AlInP2 (space group No. 115), K replacing Al (K_{Al}) / hybrid DFT (HSE06) (remark: a further charge may be stable) / highest stable charge 1 e / lowest stable charge -2 e